Simulation summary

Task: estimate the DFT-HSE06 result for Cd2Zn2Se3Te (C2).
Answer: calculated energy gap 1.71 eV